2H-WSe₂ [P6₃/mmc, #194], Sr(W) by DD-RSH-CAM -> nearest-neighbour Sr–Se distance, charge state 0 2.78 angstrom, magnitude of the Sr displacement from its lattice site for defect charge 0 0.04 angstrom, nearest-neighbour Sr–Se distance, charge state -1 2.77 angstrom, magnitude of the Sr displacement from its lattice site for defect charge -1 0.02 angstrom